Calculated properties

crystal & symmetry & experiment & theory & result \\
\hline
CoBaN & Pnma & - & DFT-r2SCAN & density 5.62 g/cm³; energy above competing phases -71 meV/atom; cohesive energy 4.40 eV/atom \\
HfNiAl & P-62m & - & DFT-r2SCAN & density 9.51 g/cm³; energy above competing phases -65 meV/atom; cohesive energy 5.57 eV/atom; states at Fermi level 0.33 per eV per atom \\
Rh₆CaSi₃As & P-6m2 & - & DFT-r2SCAN & density 8.39 g/cm³; energy above competing phases 56 meV/atom; cohesive energy 5.54 eV/atom; states at Fermi level 0.33 per eV per atom \\
half-Heusler PdScSb & - & - & DFT-r2SCAN & density 7.11 g/cm³; energy above competing phases -202 meV/atom; cohesive energy 4.70 eV/atom \\
In₃NbTi₄ & Cmmm & - & DFT-r2SCAN & density 7.08 g/cm³; energy above competing phases 12 meV/atom; cohesive energy 4.27 eV/atom; states at Fermi level 0.37 per eV per atom \\
Ca2IrO5 & Pnma & - & r²SCAN+rVV10 & density 5.94 g/cm³; energy above competing phases 61 meV/atom; cohesive energy 5.36 eV/atom \\
Cd2SnSiAs4 & I-4 & - & r²SCAN+rVV10 & density 5.41 g/cm³; energy above competing phases 3 meV/atom; cohesive energy 3.07 eV/atom \\
La2Co2O3Se2 & I4/mmm & - & DFT-r2SCAN & density 6.54 g/cm³; energy above competing phases 43 meV/atom; cohesive energy 5.61 eV/atom \\
Sb₂Si₃O₉ & P6₃/m & - & r²SCAN+rVV10 & density 4.18 g/cm³; energy above competing phases -4 meV/atom; cohesive energy 5.75 eV/atom \\
ZnSb₂O₅ & Pbca & - & DFT-r2SCAN & density 6.33 g/cm³; energy above competing phases 58 meV/atom; cohesive energy 4.09 eV/atom \\
C14 Laves phase Tc₂Sc & - & - & DFT-r2SCAN & density 7.95 g/cm³; energy above competing phases -109 meV/atom; cohesive energy 5.84 eV/atom; states at Fermi level 1.04 per eV per atom \\
IrMoTi₂ & Fm-3m & - & DFT-r2SCAN & density 10.59 g/cm³; energy above competing phases -30 meV/atom; cohesive energy 6.21 eV/atom; states at Fermi level 0.94 per eV per atom \\
Ni₂Te₃O₈ & C2/c & - & r²SCAN+U & density 5.64 g/cm³; energy above competing phases -19 meV/atom \\
YAsSe & P4/nmm & - & r²SCAN+rVV10 & density 6.11 g/cm³; energy above competing phases 21 meV/atom; cohesive energy 5.04 eV/atom; states at Fermi level 0.12 per eV per atom \\
gamma-Nb₄N₃ & I4/mmm & NbN0.75 (alloy, tetragonal, I4/mmm): density 8.32 g/cm³ (300 K, 42.9 at.% N) & DFT-PBEsol & density 8.41 g/cm³; energy above competing phases 48 meV/atom; states at Fermi level 0.40 per eV per atom \\
InSc₃S₆ & R3 & - & r²SCAN+rVV10 & density 3.45 g/cm³; energy above competing phases 41 meV/atom; cohesive energy 5.19 eV/atom \\
Fe₃O₅B ludwigite & Pbam & density 4.7 g/cm³ (paigeite) & r²SCAN+U & density 4.76 g/cm³; energy above competing phases -23 meV/atom \\
NbMn2NiAs2 & Pmc21 & - & DFT-r2SCAN & density 7.84 g/cm³; energy above competing phases 89 meV/atom; cohesive energy 4.31 eV/atom; states at Fermi level 0.52 per eV per atom \\
LiSb3O4Cl2 & Amm2 & - & r²SCAN+rVV10 & density 5.20 g/cm³; energy above competing phases 12 meV/atom; cohesive energy 3.95 eV/atom \\
V₂ScO₄ & I4₁/amd & - & r²SCAN+U & density 4.41 g/cm³; energy above competing phases 27 meV/atom; states at Fermi level 0.14 per eV per atom \\
Ca2CoGa4Ge2 & I4/mmm & - & DFT-r2SCAN & density 5.49 g/cm³; energy above competing phases 36 meV/atom; cohesive energy 3.56 eV/atom; states at Fermi level 0.23 per eV per atom \\
Tb2Cr2C3 & C2/m & - & DFT-r2SCAN & density 8.01 g/cm³; energy above competing phases -11 meV/atom; states at Fermi level 0.43 per eV per atom \\
CuYSeS & P3m1 & - & DFT-r2SCAN & density 5.01 g/cm³; energy above competing phases 3 meV/atom; cohesive energy 4.89 eV/atom \\
delta-Y2S3 & P21/m & density 3.87 g/cm³ (δ), cohesive energy 5.91 eV per atom (heats of formation) & r²SCAN+rVV10 & density 3.85 g/cm³; energy above competing phases 10 meV/atom; cohesive energy 6.00 eV/atom \\
ZnBeSi₂P₄ & I-42m & - & DFT-r2SCAN & density 2.99 g/cm³; energy above competing phases 29 meV/atom; cohesive energy 3.92 eV/atom \\
AlRh₂Sr₂ & C2/c & - & DFT-r2SCAN & density 5.86 g/cm³; energy above competing phases 50 meV/atom; cohesive energy 4.15 eV/atom; states at Fermi level 0.39 per eV per atom \\
Pd₃Ni₇ & C2/m & - & DFT-r2SCAN & density 10.11 g/cm³; energy above competing phases 47 meV/atom; cohesive energy 4.45 eV/atom; states at Fermi level 1.15 per eV per atom \\
Sc2Fe3Ir & R-3m & - & DFT-r2SCAN & density 8.15 g/cm³; energy above competing phases -20 meV/atom; cohesive energy 5.34 eV/atom; states at Fermi level 0.38 per eV per atom \\
Ru₇Sc₄Ge₆ & Im-3m & - & DFT-r2SCAN & density 8.24 g/cm³; energy above competing phases 12 meV/atom; cohesive energy 5.56 eV/atom; states at Fermi level 0.67 per eV per atom \\
Cs₃PSe₄ & Pnma & - & DFT-r2SCAN & density 4.05 g/cm³; energy above competing phases -45 meV/atom; cohesive energy 3.04 eV/atom \\
InSiTe₃ & P-31m & - & r²SCAN+rVV10 & density 5.58 g/cm³; energy above competing phases -40 meV/atom; cohesive energy 3.29 eV/atom \\
CuSm₂S & Cmcm & - & r²SCAN+rVV10 & density 7.20 g/cm³; energy above competing phases 9 meV/atom; states at Fermi level 0.49 per eV per atom \\